amorphous oxide of In and Zn in the atomic ratio 1:1, In atom (neighbours O at 2.12, 2.12, 2.16, 2.17 and 2.19 Å; nearest metal Zn at 2.99 Å; 4.8 Å from the defect) at an O vacancy (charge +1; the missing O was bonded to 3 In and 1 Zn; nearest metals Zn at 1.8 Å, In at 2.1 Å, In at 2.1 Å, In at 2.9 Å and In at 3.1 Å) / DFT-r2SCAN (remark: not checked against measurements; a learned potential made the glass; it may ionize in a larger cell; this method's Ga and In couplings were 30 to 70% too small in two measured radicals; the isotropic part lacks core polarization; this form is never the stable one in HSE06) / isotropic hyperfine parameter a for In-115: 76.9 MHz / principal ¹¹⁵In hyperfine coupling constant of least magnitude: 75.7 MHz / principal value of A(¹¹⁵In) with the second-largest magnitude: 76.0 MHz / A_max(¹¹⁵In) (hyperfine principal value of largest magnitude): 79.0 MHz
diamond cubic Si (space group Fd-3m), interstitial H next to interstitial N, charge 0, C1 symmetry, local vibrational mode: the 3rd highest of 4 / HSE06 at r2SCAN's lattice (remark: the structure may be metastable in r2SCAN) / harmonic frequency calculated in the 64-atom host supercell with one k-point: 1079 cm^-1
loss of one H atom from adsorbed CH3CCH to the surface, forming CH3CC* and H*, on Si-terminated Mo3Si(110) / optB88-vdW//rev-vdW-DF2 (remark: not checked against measurements) / energy of reaction with all species adsorbed separately: 0.68 eV
4H-silicon carbide, C antisite on the Si site adjacent to interstitial O, 4H polytype, charge 0, C1 symmetry, atom: the defect's C, with 4 C as neighbours / DFT-r2SCAN / highest single-atom vibrational wavenumber with all other atoms frozen: 852 cm^-1 / middle principal Einstein frequency of the atom with the rest of the lattice held fixed: 709 cm^-1 / single-atom vibrational frequency in the softest direction with all other atoms frozen: 671 cm^-1